- monoclinic hafnia [P2<sub>1</sub>/c, No. 14], W<sub>Hf</sub>–V<sub>Hf</sub> pair, charge -1, spin 1/2, about C1 symmetry, nucleus: Hf with 7 O at 2.05 to 2.26 Å, 3.63 Å from the atom with the most spin: r2SCAN on HSE06 geometries (remark: this charge is never the stable one; the isotropic part lacks core polarization) isotropic component of the ¹⁷⁷Hf hyperfine tensor -2.14 MHz, dipolar ¹⁷⁷Hf hyperfine coupling constant T (A∥ = a<sub>iso</sub> + 2T) 0.08 MHz